Simulation summary

compound  space group  functional  volume [Å³ per atom]
Ni3Ge2Si  No. 194  r²SCAN  13.3